First-principles data

the reaction SiF3CH3* → CH3* + SiF3* on Mo/Si-terminated tetragonal MoSi2(110) was studied in rev-vdW-DF2 (remark: DFT didn't follow the whole path), where its C-Si distance in the transition state (breaking bond) equals 1.91 Å, its magnitude of the transition state's imaginary frequency (rigid slab) equals 77 cm-1, its net Bader charge on the adsorbate in the transition state equals -0.39 e and its zero-point correction to the forward barrier equals -0.04 eV.